Simulation summary

Task: estimate the r2SCAN+rVV10 result for a free-standing (101) film of 5 cation layers cut from tetragonal (P42/nmc) Hf0.5Zr0.5O2 (indexed on a 3.6 × 3.6 × 5.2 Å cell, Hf and Zr in alternate planes, with 1 H2O taken up on each face per 45 Å² cell) (remark: not checked against measurements; sensitive to the arrangement of H; the k-mesh can miss a band edge).
Answer: ionisation energy (face with the higher vacuum level) 6.93 eV, ionisation energy (face with the lower vacuum level) 6.89 eV, electron affinity (face with the higher vacuum level) 2.32 eV, electron affinity (face with the lower vacuum level) 2.27 eV and calculated band gap (counting any surface states) 4.62 eV

Task: estimate the one-shot HSE06 on r2SCAN+rVV10 orbitals and geometries result for a Pca2_1 ZrO₂ (010) slab in vacuum (6 cation layers) (polarization along c, HCl adsorbed on both sides, 1 per side per 27 Å² surface cell) (remark: this method missed its lab check; sensitive to the arrangement of H; the k-mesh can miss a band edge).
Answer: ionisation energy (from the bulk band edge, mean of both faces) 9.02 eV

Q: What does r2SCAN+rVV10 give for an unsupported (100) nanosheet comprising 12 cationic layers of antipolar Pbca-HfO₂ (hkl relative to a 10.0 Å × 5.2 Å × 5.0 Å cell, unpassivated) (remark: the same calculation in HSE06 missed its lab check; the k-mesh can miss a band edge)?
A: The ionisation energy (from the bulk band edge, mean of both faces) is 7.93 eV.